Q: What does PBEsol give for ordered Sn0.5Si0.25Ge0.25O2 in Cmmm (P = 2 GPa)?
A: The mean atomic volume is 10.2 Å^3/atom.

Task: estimate the MACE-MPA-0 (machine-learned potential) result for molybdenum diphosphide in C2/m (uniaxial strain ε = -1% along [010]).
Answer: mean atomic volume 14.7 Å^3/atom